{"formula": "CaIrGe2", "sg": "Immm", "xc": "r2SCAN meta-GGA", "E_form [eV/atom]": -0.65}
{"formula": "SrMg₃Zn₁₂S₁₆", "sg": "I4̄3m", "xc": "r2SCAN meta-GGA", "E_form [eV/atom]": -1.14}
{"formula": "CrRh₁₈Zn₁₀B₈", "sg": "P4/mbm", "xc": "r2SCAN meta-GGA", "E_form [eV/atom]": -0.44}
{"formula": "BaPt2Pb2", "sg": "P21/m", "xc": "r2SCAN meta-GGA", "E_form [eV/atom]": -0.66}